1. gas-phase protolytic ligand exchange between MoI4 and (CH3)3CNH2 forming Mo((CH3)3CNH)I3 and HI: ωB97X-D3(BJ) Mo-I distance (reacting bond in the first reactant) 2.53 Å, Mo-I Mayer bond order (reacting bond in the first reactant) 1.28, Hirshfeld charge on the Mo in the first reactant 0.34 e, H-N distance (reacting bond in the second reactant) 1.02 Å, H-N Mayer bond order (reacting bond in the second reactant) 0.99